Crystal & Symmetry & Functional & Remark & Magnetic moment per atom [μ_B/atom] \\
\hline
AsCuFeI & R$\bar{3}$m & r²SCAN+rVV10 & - & 0.0 \\
IrTaO5 & P21/c & r²SCAN+rVV10 & the magnetic order is undecided & 0.0 \\
Li-La-In compound LiLa$_2$In$_3$ & Fmmm & r2SCAN meta-GGA & - & 0.1 \\
SrCu2Te2 & P-3m1 & r²SCAN+rVV10 & - & 0.0 \\
copper thorium oxide Cu$_2$Th$_2$O$_7$ & Fd$\bar{3}$m & r²SCAN+U & - & 0.0 \\
AgGeSb$_2$ & P2$_1$/m & r²SCAN+rVV10 & - & 0.0 \\
lanthanum zirconium nitride La$_3$ZrN$_4$ & P2/c & r2SCAN meta-GGA & - & 0.0 \\
CoPd5Si2 & Pmn21 & r2SCAN meta-GGA & - & 0.0 \\
Cr$_2$GeO$_5$ & P$\bar{3}$m1 & r²SCAN+U & - & 0.0 \\
manganese niobium molybdenum nitride MnNb$_2$MoN$_2$ & P4mm & r2SCAN meta-GGA & - & 0.0 \\
NaCaSb & F-43m & r2SCAN meta-GGA & - & 0.0 \\
gallium silicide Ga$_5$Si & Cmce & r2SCAN meta-GGA & - & 0.0 \\
Ca-La-Ni compound CaLaNi & Cmcm & r2SCAN meta-GGA & - & 0.0 \\
GeInTe & R$\bar{3}$m & r²SCAN+rVV10 & - & 0.0 \\
MnCo2As & I-4 & r2SCAN meta-GGA & - & 1.6 \\
actinium germanide Ac$_5$Ge$_8$ & Fdd2 & HSE06 hybrid DFT & - & 0.0 \\
cesium copper molybdenum sulfide CsCuMoS$_4$ & I$\bar{4}$ & r2SCAN meta-GGA & - & 0.0 \\
BaMnSc2S5 & Pnnm & r²SCAN+U+rVV10 & - & 0.0 \\
GeSr$_4$Te$_2$ & I$\bar{4}$2d & r²SCAN+rVV10 & - & 0.0 \\
iron aluminum rhodium oxide FeAlRh$_2$O$_6$ & Pmma & r²SCAN+U & - & 0.0 \\
bismuth platinum oxide Bi$_2$PtO$_6$ & P2$_1$2$_1$2$_1$ & r²SCAN+rVV10 & - & 0.0 \\
nickel indium oxide Ni$_2$In$_2$O$_5$ & P$\bar{3}$m1 & r²SCAN+U & - & 0.0 \\
zinc gold fluoride ZnAuF$_3$ & P31m & r2SCAN meta-GGA & - & 0.0 \\
LaMn2P4 & I4/mmm & r2SCAN meta-GGA & - & 0.5 \\
cobalt tin arsenide Co$_3$Sn$_3$As$_4$ & Pc & r²SCAN+rVV10 & - & 0.0 \\
GeO$_7$V$_2$ & C2/c & r²SCAN+rVV10 & - & 0.0 \\
zirconium carbide Zr$_9$C & C2/m & r2SCAN meta-GGA & - & 0.0 \\
AsI$_2$RbSr$_2$ & R$\bar{3}$m & r2SCAN meta-GGA & - & 0.0 \\
Ca2Fe2TaN5 & Pnnm & r2SCAN meta-GGA & - & 0.0 \\
yttrium indium nitride YIn$_2$N$_3$ & Cmc2$_1$ & r2SCAN meta-GGA & - & 0.0 \\
Zn2AlO2(AsO4) & P21/c & r²SCAN+rVV10 & - & 0.0 \\
tungsten rhenium silicide W$_2$ReSi & P4$_2$/mmc & r2SCAN meta-GGA & - & 0.0 \\